Mg2Zn5S7 (space group R3m) | DFT-PBEsol (remark: without LO-TO splitting) | top zone-centre optical mode 406 cm⁻¹
C3 S8 (space group P-1, #2), at 3 GPa | r²SCAN+D3(BJ) (remark: without LO-TO splitting) | top zone-centre optical mode 1450 cm⁻¹
MnFeCo3Ni3 (space group P4mm) | MEAM (force field) | bulk modulus K 190 GPa
Cr1 Mn3 (space group Pm-3m, #221) | MEAM (force field) | Voigt–Reuss–Hill shear modulus 40.53 GPa | polycrystalline Young's modulus (Hill) 111.3 GPa | second-order elastic constant C11 180.2 GPa | second-order elastic constant C12 130.2 GPa | second-order elastic constant C44 56.01 GPa | isotropic Poisson ratio (VRH) 0.374
Cr1 Pb1 Pt6 (space group P4/mmm, #123) | DFT-r2SCAN | heat of formation -0.2 eV atom⁻¹
Mg6 Pb2 S1 Se4 Te3 (space group Fmm2, #42) | DFT-r2SCAN | average electron effective mass 0.39 mₑ
HfV2SnS8 (space group P2/m) | PBEsol+DMFT | largest screened d-shell local moment in the paramagnetic phase 1.139 μ_B | highest instantaneous on-site magnetic moment of the d electrons 1.986 μ_B | ratio of the quasiparticle effective mass to the band mass 1.840
Hf5 Sb4 (space group P63/mcm, #193) | DFT-r2SCAN | mass density 11.77 g/cm³ | average nearest-neighbor distance 2.888 Å | unit-cell edge length a 8.739 Å | unit-cell edge length c 5.885 Å | mean first-shell distance at the Sb site 3.014 Å
Mo1 N2 Sc1 (space group R-3m, #166) | SCAN+rVV10 | theoretical VBM–CBM gap 0.0 eV
Al5 Cu4 Mn1 (space group P4/mmm, #123) | rSCAN (remark: doubtful) | spin polarization near E_F -13.35 %
Sc4 Se1 (space group Cmce, #64) | SevenNet-0 (machine-learned potential) | heat of formation -0.6 eV atom⁻¹
C20H14N4 (space group P-1), at 1.5 GPa | CAM-B3LYP | theoretical VBM–CBM gap 5.2 eV
CsLaCdCl6 (space group P312) | DFT-r2SCAN | heat of formation -2.2 eV atom⁻¹
Fe2 Mg1 Pd9 (space group I4/mmm, #139), ordered I4/mmm structure with 67% unlike-atom pairs | DFT-PBEsol | N(E) within ~0.4 eV of E_F 0.901 states/eV per atom | spin polarization near E_F -24.59 % | largest local spin magnetic moment μ_spin 3.296 μ_B | ΔE vs. P4/mmm order 4.158 meV atom⁻¹
Ge1 O8 Sc1 Si1 Ta1 (space group I-4m2, #119) | B3LYP | theoretical smallest direct gap 6.068 eV
In3 Ti4 V1 (space group I4/mmm, #139), ε = +3% along [100], all other strain components zero | PET-OMAD-S (machine-learned potential) | uniaxial stress σ (positive in tension) 4.665 GPa